According to harmonic free energies on RPBE//rev-vdW-DF2, an Al/Cu-terminated η2-CuAl(001) slab (axes b < c < a) with adsorbed NH3 (slab cell with a surface area of 1.23 nm²) (remark: not checked against measurements; rough, and ignores reactions) has a θeq(200 °C, 10 Pa NH3) of 0.0 per nm², a θeq(300 °C, 10 Pa NH3) of 0.0 per nm² and a θeq(400 °C, 10 Pa NH3) of 0.0 per nm².